{"compound": "ordered GeSe₀.₂₅S₀.₇₅", "space_group": "#2", "system": "bromine incorporated on the sulfur sublattice (Br_S)", "method": "derived from HSE06, and from the study of a defect (r2SCAN+rVV10, against HSE06's band edges)", "formation energy of ionised Br at the conduction-band bottom [eV]": 1.89}